First-principles data

| compound | space group | method | remark | formation energy [eV/atom] |
|---|---|---|---|---|
| Cu4InAl | C2/m, monoclinic | PBEsol+D3(BJ) | doubtful: it includes the strain energy of another functional's geometry | -0.07 |
| Ru3Ni7 | C2/m, monoclinic | r²SCAN | - | 0.12 |
| Gd3Pb7 | Cmmm | GGA-PBEsol | - | -0.43 |
| Cu5WSi4 | P4/mmm, tetragonal | BLYP | - | 0.44 |
| MgSc2Ge2 | P4/mbm | r²SCAN | - | -0.78 |
| Zr2Ti2Hg | Cmmm, orthorhombic | LDA | doubtful: it includes the strain energy of another functional's geometry | -0.06 |
| HfTa2Cu3Zn6 | Cmm2 | HSE | doubtful: it includes the strain energy of another functional's geometry | -0.03 |
| TaSn3Se8 | P2/m, monoclinic | r²SCAN+rVV10 | - | -0.54 |